When Fe3Rh4In (space group P4/mmm) is calculated with r2SCAN meta-GGA, the imaginary part of the dielectric constant due to interband transitions at 3 eV is 20 and the imaginary part of the dielectric constant due to interband transitions at 5 eV is 5.6.

We ran r2SCAN meta-GGA on Zr2Fe3Ni (space group P63/mmc) and found that its shortest Fe–Fe distance is 2.44 Å, its nearest-neighbour Fe–Ni distance is 2.52 Å and its nearest-neighbour Zr–Ni distance is 2.90 Å.

When Ca3Al2N4 (space group P212121) is calculated with r2SCAN meta-GGA, the bulk modulus K is 117 GPa.

When BaVF5 (space group C2/c) is calculated with r2SCAN+U, the distance to the convex hull is 62 meV/atom and the density ρ is 3.73 g/cc.

When InTi3S6 (space group P-3m1) is calculated with r2SCAN+rVV10, the main component Vzz of the EFG tensor at In is 11.3 ×10²¹ V/m², the asymmetry parameter of the electric field gradient at In is 0.00, the In NQCC (absolute value) is 210 MHz and the frequency of the uppermost In NQR line is 35.0 MHz.

When Zr6TiNb (space group I4/mmm) is calculated with r2SCAN meta-GGA, the N_4d(EF) of Zr in states/(eV·Zr atom) is 1.22, the N_3d(EF) of Ti in states/(eV·Ti atom) is 1.04 and the N_4d(EF) of Nb in states/(eV·Nb atom) is 1.15.

When AgB4O6F (space group C2) is calculated with r2SCAN meta-GGA, the shear modulus G is 19.5 GPa, the Young's modulus (Y) is 50.3 GPa, the Poisson's ratio (μ) is 0.29, the density ρ is 3.19 g/cc, the inverse volume compressibility is 26.8 GPa and the A^U is 14.

When ordered Mg0.5Zn1.5Rh (space group P21/m) is calculated with r2SCAN meta-GGA, the shear modulus G is 46.9 GPa, the Young's modulus (Y) is 126 GPa, the Poisson's ratio (μ) is 0.35, the density ρ is 8.39 g/cc, the inverse volume compressibility is 136 GPa and the A^U is 2.0.

We ran r2SCAN meta-GGA on LaFeBC (space group P4/nmm) and found that its unscreened plasma frequency is 2.38 eV, its root mean square (RMS) electron velocity on the Fermi surface is 3.18 ×10⁵ m/s, its resistivity–mean free path product (ρλ) is 28.2 ×10⁻¹⁶ Ω m², its plasma frequency along the direction where it is lowest is 1.34 eV, its largest principal value of ωp is 2.76 eV and its ρλ along the most favorable axis is 21.0 ×10⁻¹⁶ Ω m².

When Ca2Au2Al3 (space group C2/m) is calculated with r2SCAN meta-GGA, the nearest-neighbour Au–Al distance is 2.58 Å and the nearest-neighbour Ca–Au distance is 3.04 Å.

When KH2TeCl8 (space group P-1) is calculated with r2SCAN+rVV10, the nearest-neighbour H–Cl distance is 1.30 Å, the nearest-neighbour Te–Cl distance is 2.45 Å and the nearest-neighbour K–Cl distance is 3.09 Å.

We ran r2SCAN+rVV10 on Y8Sb3PTe4 (space group R-3m) and found that its real part ε1 of the complex permittivity for 633 nm light is 6.2 and its imaginary part of the dielectric function at 633 nm is 4.6.

When BaAgNbS4 (space group P21/m) is calculated with r2SCAN+rVV10, the shear modulus G is 13.4 GPa, the Young's modulus (Y) is 35.0 GPa, the Poisson's ratio (μ) is 0.31, the density ρ is 4.33 g/cc, the inverse volume compressibility is 27.0 GPa and the A^U is 2.4.

We ran r2SCAN+rVV10 on Hg2PaBr5 (space group I4/mmm) and found that its N(EF) including spin-orbit coupling is 0.63 per eV per atom.

We ran r2SCAN meta-GGA on Rb3Li2ZnF9 (space group P-3m1) and found that its on-site magnetic moment m_Zn is 0.37 μ_B.

When LiCa2Pt4Ge3 (space group P-4m2) is calculated with r2SCAN meta-GGA, the 450 nm reflectance is 43 %, the 550 nm reflectance is 52 %, the 633 nm reflectance is 56 % and the 650 nm reflectance is 57 %.